First-principles data

Ni/Si-terminated NiSi(010) with S in a subsurface interstitial position, b < a < c setting, S coverage 1.7 nm⁻², lowest-energy site ≤ 2.15 Å deep by rev-vdW-DF2 (remark: metastable, as a structure with a displaced host atom lies over 1 eV lower) => signed vertical distance of S above the clean slab's top atoms -1.34 angstrom, S–Si nearest-neighbour distance 2.12 angstrom, S–Ni nearest-neighbour distance 2.13 angstrom, S Bader charge -0.90 e
saddle point for S migration into the Pd(111) surface, S coverage 1.7 atoms/nm², between the most stable surface site and the most stable subsurface site up to 2.15 Å deep by rev-vdW-DF2 => signed vertical distance of S above the clean slab's top atoms 0.60 angstrom, S–Pd nearest-neighbour distance 2.17 angstrom, S Bader charge -0.15 e